Calculated properties

AlCu in Pm3̄m, #221
functional: PET-MAD-S 1.6 (machine-learned potential)
total energy with respect to the P1̄ structure: 44.58 meV per atom

Al₂SiO₅ in C2/c, #15
functional: rigid-ion Morse (force field)
total energy with respect to the P1̄ structure: 89.23 meV per atom